ordered Mg0.75Hg0.25Se0.5Te0.5 (Pmmm) by PBE (remark: doubtful) -> density of electronic states g(E) within roughly 0.2 eV on either side of the Fermi level 0.161 states/eV per atom
TiPt2Se6 (P-3m1) by r²SCAN+rVV10 -> density of electronic states g(E) within roughly 0.2 eV on either side of the Fermi level 0.224 states/eV per atom
TaNb2N3 (Cm), (001) in-plane biaxial strain of -0.8% by PBE -> density of electronic states g(E) within roughly 0.2 eV on either side of the Fermi level 0.087 states/eV per atom
breithauptite (nickel antimonide) by PBE -> density of electronic states g(E) within roughly 0.2 eV on either side of the Fermi level 0.546 states/eV per atom, average electron speed at the Fermi level 5.950 10⁵ m/s
CuZr (Cm) by PBE -> density of electronic states g(E) within roughly 0.2 eV on either side of the Fermi level 1.037 states/eV per atom
AuCu3-type ThSn3 (Pm-3m) by r2SCAN (remark: doubtful) -> density of electronic states g(E) within roughly 0.2 eV on either side of the Fermi level 0.743 states/eV per atom, average electron speed at the Fermi level 6.130 10⁵ m/s
Pt3Li (Pm-3m) by PW91 -> density of electronic states g(E) within roughly 0.2 eV on either side of the Fermi level 0.596 states/eV per atom, Voigt–Reuss–Hill shear modulus 79.13 GPa, aggregate Young's modulus Y (VRH) 207.7 GPa, stiffness matrix element C11 256.5 GPa, stiffness matrix element C12 148.4 GPa, stiffness matrix element C44 102.2 GPa
W3GeSi5 (Fmm2), -3% axial strain in the [001] direction by PBE (remark: doubtful) -> density of electronic states g(E) within roughly 0.2 eV on either side of the Fermi level 0.088 states/eV per atom
ε-titanium hydride, (110) in-plane biaxial strain of +0.5% by LDA -> density of electronic states g(E) within roughly 0.2 eV on either side of the Fermi level 0.456 states/eV per atom, average electron speed at the Fermi level 2.127 10⁵ m/s, elastic strain energy 0.174 meV per atom, average in-plane stress (σxx + σyy)/2 (tensile > 0) 0.202 GPa
NbO2 (P42/mnm), on the lattice of IrO2 by PBEsol -> density of electronic states g(E) within roughly 0.2 eV on either side of the Fermi level 0.735 states/eV per atom
Ba2NbTiO6 (P4/mmm), shear strain of +4.5% between the [100] and [001] directions by PBE -> density of electronic states g(E) within roughly 0.2 eV on either side of the Fermi level 0.222 states/eV per atom
MnFePtNi (Pmmm), +1.5% biaxial strain in the (010) plane by PBE (remark: not the ground state) -> density of electronic states g(E) within roughly 0.2 eV on either side of the Fermi level 1.155 states/eV per atom, spin polarisation of the electronic states near the Fermi level 29.36 %, maximum site-projected spin moment 2.707 Bohr magnetons
Ti3Nb (I4/mmm) by MS2 -> density of electronic states g(E) within roughly 0.2 eV on either side of the Fermi level 1.570 states/eV per atom, average electron speed at the Fermi level 2.362 10⁵ m/s
AgAl (P-6m2) by PBE -> density of electronic states g(E) within roughly 0.2 eV on either side of the Fermi level 0.258 states/eV per atom, average electron speed at the Fermi level 9.946 10⁵ m/s
SnGeSi (C2/m) by SCAN -> density of electronic states g(E) within roughly 0.2 eV on either side of the Fermi level 0.059 states/eV per atom
hcp titanium, pressurized to 4 GPa by PBE -> density of electronic states g(E) within roughly 0.2 eV on either side of the Fermi level 1.057 states/eV per atom, average electron speed at the Fermi level 2.776 10⁵ m/s